vacant O site with 2 N occupying 2 adjacent O sites, near the amorphous HfO$_2$/amorphous In$_2$O$_3$ interface, 0.0 Å from interface 1 on the amorphous HfO$_2$ side / HSE06 (remark: one site in one model; one charge is only metastable; involves a charge at which two N have bonded as N2 or its anion; includes a wider rearrangement of the stack; an unsure charge correction; its depth differs with its charge; this method missed its lab check) / E(+5/+4) − E$_V$, with E$_V$ of amorphous In$_2$O$_3$ 2.40 eV